First-principles data

[DFT (PBEsol)] Zr3Ti2Zn, (110) film, about 9 Å thick, with Mn for the outermost Ti: E_vac − EF = 3.54 eV